Calculated properties

We ran PBEsol on a random distribution of scandium vacancies in AlSc2 in P6_3/mmc, no. 194 (5.9 per 100 lattice sites, or 9% of the Sc sites) (remark: many defects may have changed form on relaxing) and found that its d_min(Al–Al) is 2.72 angstrom, its shortest Al–Sc distance is 2.69 angstrom and its d_min(Sc–Sc) is 2.86 angstrom.
We ran PBEsol on randomly placed Co atoms on Al sites in CoAl in Pm-3m (2.8 per 100 lattice sites, or 6% of the Al sites, begun with parallel moments) and found that its d_min(Al–Al) is 2.80 angstrom, its shortest Al–Co distance is 2.40 angstrom and its d_min(Co–Co) is 2.38 angstrom.
When randomly distributed substitutional Mg on Al sites in nickel monoaluminide (NiAl) in Pm-3m, no. 221 (25.0 per 100 lattice sites, or 50% of the Al sites) is calculated with PBEsol, the d_min(Al–Al) is 2.84 angstrom, the shortest Al–Mg distance is 2.85 angstrom, the shortest Al–Ni distance is 2.38 angstrom, the d_min(Mg–Mg) is 2.83 angstrom, the shortest Mg–Ni distance is 2.48 angstrom and the d_min(Ni–Ni) is 2.60 angstrom.
We ran PBEsol on anti-site disordering in AlSc in Pm-3m, no. 221 (long-range order parameter 0.00, where 1 is ordered and 0 random, begun with parallel moments) (remark: the lattice partly rebuilt itself on relaxing; a cell changed shape, which a film might not allow; relaxed without spin) and found that its d_min(Al–Al) is 2.51 angstrom, its shortest Al–Sc distance is 2.62 angstrom and its d_min(Sc–Sc) is 2.79 angstrom.